Calculated properties

bismuth substituted into the Σ9 (221)[1-10] symmetric tilt grain boundary of fcc aluminum, 1 Bi/(0.48 nm² GB), tension ⊥ GB, T = 0 K, fixed lateral cell, 80-site bicrystal, min. width 5.6 Å, GB–GB distance 14 Å, ε vs. clean bicrystal length, tension > 0 by r²SCAN (remark: a rearranged structure's, as it has already given way in part) => stress along the loading direction at 6% strain 2.8 GPa, stress along the loading direction at 9% strain 5.5 GPa, stress along the loading direction at 12% strain 5.6 GPa, stress along the loading direction at 15% strain 6.4 GPa, stress along the loading direction at 18% strain 5.8 GPa, stress along the loading direction at 21% strain 5.6 GPa
the Σ51 (551)[1-10] symmetric tilt grain boundary in fcc Cu, pulled along its normal at 0 K with the lateral lattice held, 48-site bicrystal 2.5 Å across at its narrowest with boundaries 12 Å apart, 450 eV cutoff, strain counted from the clean bicrystal's length, tension positive by RPBE => stress along the loading direction at 0% strain -0.5 GPa, stress along the loading direction at 3% strain 3.8 GPa, stress along the loading direction at 6% strain 7.2 GPa, stress along the loading direction at 9% strain 9.9 GPa, stress along the loading direction at 12% strain 11.9 GPa, stress along the loading direction at 15% strain 13.0 GPa
thorium substituted into the Σ9 (221)[1-10] symmetric tilt grain boundary of fcc iridium, 1 Th/(0.45 nm² GB), tension ⊥ GB, T = 0 K, fixed lateral cell, 76-site bicrystal, min. width 5.4 Å, GB–GB distance 13 Å, ε vs. clean bicrystal length, tension > 0 by RPBE => stress along the loading direction at 0% strain -7.9 GPa, stress along the loading direction at 3% strain 6.0 GPa, stress along the loading direction at 6% strain 14.4 GPa
interstitial B at the Σ9 (221)[1-10] symmetric tilt grain boundary in CsCl-type NiAl, 1 B/(0.25 nm² GB), tension ⊥ GB, T = 0 K, fixed lateral cell, 56-site bicrystal, min. width 4.0 Å, GB–GB distance 14 Å, ε vs. clean bicrystal length, tension > 0 by GGA-PBEsol (remark: a lower structure of the boundary may exist) => stress along the loading direction at 0% strain -6.7 GPa, stress along the loading direction at 3% strain 1.3 GPa, stress along the loading direction at 6% strain 7.7 GPa, stress along the loading direction at 9% strain 12.3 GPa, stress along the loading direction at 12% strain 15.3 GPa, stress along the loading direction at 15% strain 17.5 GPa
Sn substituting for Au at the Σ9 (221)[1-10] symmetric tilt grain boundary in fcc Au, one Sn atom per 0.51 nm² of boundary, pulled along its normal at 0 K with the lateral lattice held, 76-site bicrystal 5.8 Å across at its narrowest with boundaries 13 Å apart, strain counted from the clean bicrystal's length, tension positive by r²SCAN => stress along the loading direction at 18% strain 6.6 GPa